First-principles data

Q: What does HSE06 give for oxygen vacancy in amorphous In–Ga–Zn–O (In:Ga:Zn = 4:2:3) (mean of 4 O sites, each with 3 In + 1 Zn nearest neighbours) (remark: a learned potential made the glass; not checked against measurements; the RPA puts such levels lower in energy; leaves out sites that trap nothing; some of its traps are shallow in r2SCAN, and may ionise in a larger cell)?
A: The E_c − ε(2+/0) is -0.37 eV, the (+2/0) charge transition level below the conduction band minimum, after any downhill hop in each charge state is -0.41 eV and the +2/0 transition level below the conduction band, with both charges kept at one site is -0.04 eV.

Task: estimate the optB88-vdW//rev-vdW-DF2 result for the reaction AlH(CH3)2Cl* → Al(CH3)2Cl* + H* on Al/Ni-terminated NiAl(110) (remark: the same calculation in rev-vdW-DF2 missed its lab check; the saddle is mainly another motion than the bond's breaking).
Answer: activation energy (E_a) relative to the adsorbed reactant state 0.09 eV

Task: estimate the ωB97X-D3(BJ) result for gaseous SbH(NHMe)2⁺ (doublet, cation of: hydridobis(methylamido)antimony).
Answer: stockholder (Hirshfeld) charge on Sb 0.59 e, Hirshfeld partial charge on the terminal hydrogen bound to the central antimony -0.02 e, least positive Hirshfeld charge on one methylamido ligand 0.03 e, most positive Hirshfeld charge on one methylamido ligand 0.40 e, Hirshfeld spin on Sb 0.06 and Hirshfeld N_α − N_β for the terminal H on the central Sb 0.03

Task: estimate the r²SCAN result for an extra H atom in amorphous Ni50Zr50 (mean over cells, without zero-point energy) (remark: this method missed its lab check on diffusion barriers; the glass itself settled at a site, which makes this unsure; a learned potential made the glass).
Answer: incorporation energy per atom at the most stable site (H2 gas reference) -0.89 eV

Task: estimate the r2SCAN+rVV10 result for AlCl3 on the bare copper (100) surface (molecular adsorption, coverage 0.99 nm⁻²).
Answer: net QTAIM charge of the adsorbate -0.21 e and work function change upon adsorption 0.61 eV

Task: estimate the B3LYP-D4/C-PCM result for the second transition state in the aqueous cleavage of the Si-O bond of Si(CH3)(OH)2-OSiH3 (a cluster model of a low-k organosilicate) by OH⁻ with N(CH3)4⁺ (3 further explicit waters, etchant at 1 mol/L, its parts already together, associative path; at this point: Si-O breaks).
Answer: r(Si–O_leaving) 2.307 angstrom and magnitude of the imaginary frequency ν‡ 168 cm-1

Q: What does HSE06 ΔSCF on r2SCAN+rVV10 geometries give for a C atom (in C3H9AlNO; bonded to 3 H and C; one of 2 alike) of the adsorbed product of the step O-AlMe(OiPr)* + NH3 → O-Al(NH2)(OiPr)* + CH4 (earlier: AlMe2(OiPr) monomer binds at O-H and loses Me as CH4) on (101) surface of α-cristobalite SiO2 with a single-silanol density of 4.9 nm⁻² (θ = 0.61 nm⁻²) (remark: not checked against measurements; the product may have lower forms)?
A: The C 1s core-level shift with respect to C bound to 3 H and one C in gas-phase dimethylaluminum isopropoxide (DMAI) is -0.23 eV.

Q: What does HISS + one-dimensional multiphonon theory with HSE06 coupling give for a Te_O center in m-zirconium oxide (3-coordinate O site, mean O–Zr bond length 2.09 Å, spin-only moments 0 μB (charge 0) and 1 μB (charge -1)) (remark: from an extrapolated curve; near or past the s-wave limit, so it only shows fast capture; such values missed their lab check badly, and real capture can be far faster)?
A: The direct multiphonon electron capture cross-section at 300 K, charge state 0 is 2.8e-14 cm².